Computed values

1. alpha-V2O5 in #59, gallium atom occupying a vanadium lattice site (Ga(V)), on 1 of 8 sublattice sites: r2SCAN meta-GGA (remark: doubtful: two programs disagree under PBEsol) change in volume per atom -1.149 %
2. MgZr2N in R3m, (11-20) surface, 8.2 Å film: DFT (PBEsol) work function 3.2 eV